Task: estimate the PET-OMAD-S (machine-learned potential) result for tetragonal Na2BaSrBi2 (space group No. 115).
Answer: V/N 40.1 Å³ per atom

Q: What does r²SCAN+D4+SOC give for RbAgZnS2 (space group C2/c)?
A: The V/N is 23.6 Å³ per atom.

Task: estimate the PBEsol result for HfSiO4 (space group P4/nbm).
Answer: lowest ω_opt(Γ) (< 0 if imaginary) 124.9 cm^-1

Q: What does r2SCAN give for SrCaIr4Ge4 (space group Cmmm)?
A: The longest Ge bond length in the first coordination shell is 2.730 Å.

Task: estimate the r²SCAN+SOC result for tetragonal Sc4RhPd3 (space group No. 123) (remark: doubtful).
Answer: average DOS within approximately ±0.2 eV of the Fermi level 0.533 states/eV per atom

Task: estimate the vdW-DF2 result for NbZr2TiN4 (space group Pmm2).
Answer: average DOS within approximately ±0.2 eV of the Fermi level 0.387 states/eV per atom

Q: What does PBEsol+DMFT give for orthorhombic Ti2VSi2Ge (space group No. 65)?
A: The highest long-lived on-site d-electron moment in the paramagnetic (PM) phase is 0.257 μ_B, the maximum equal-time d-shell moment is 1.845 μ_B and the ratio of the quasiparticle effective mass to the band mass is 1.206.

Q: What does r2SCAN give for Y2Pt3RhAl2 (space group P3m1)?
A: The average DOS within approximately ±0.2 eV of the Fermi level is 0.463 states/eV per atom.

Q: What does HSE06 give for tetragonal Cs2PbCl2At2 (space group No. 139) (uniaxial strain ∥ [110]: +1%)?
A: The computed Eg is 3.07 eV.

Task: estimate the AM05 result for orthorhombic Sr2Au (space group No. 58) (remark: doubtful: it includes the strain energy of another functional's geometry).
Answer: ΔHf -0.49 eV/atom

Task: estimate the PBEsol result for ScSbF6 (space group C2/m) (on the lattice of InSbF6).
Answer: average nearest-neighbor distance 2.037 Å and mean distance between the scandium site and the 6 closest atoms 2.017 Å

Q: What does r²SCAN+SOC give for rhombohedral LaTaC2 (space group No. 166)?
A: The V/N is 14.6 Å³ per atom.

Task: estimate the PET-OMat-S (machine-learned potential) result for cubic ZrIrZnIn (space group No. 216) (uniaxial strain ∥ [110]: +1%) (remark: without LO-TO splitting).
Answer: maximum zone-center phonon frequency (no LO-TO splitting) 189 cm^-1

Task: estimate the r2SCAN result for antiperovskite La3InO.
Answer: V/N 26.3 Å³ per atom

Q: What does BEEF-vdW give for tetragonal HfZrIn (space group No. 129)?
A: The V/N is 23.5 Å³ per atom.

Task: estimate the PET-OMat-S (machine-learned potential) result for rhombohedral W2NiAl3 (space group No. 166).
Answer: C44 101.0 GPa, Poisson's ratio (Voigt–Reuss–Hill average) 0.242, vL (polycrystal) 5.655 km s⁻¹, S-wave velocity of the polycrystalline material 3.298 km s⁻¹ and θD from elastic constants 452.2 K